DFT results

When the (110) surface plane of AlZn$_{2}$La$_{3}$ (P4/mmm) (13.0-Å-thick slab) is calculated with r²SCAN, the avg. NN distance r$_{NN}$ is 3.167 Å, the separation of the film's two opposite outermost atomic planes is 10.57 Å and the shortest nearest-neighbor distance is 3.111 Å.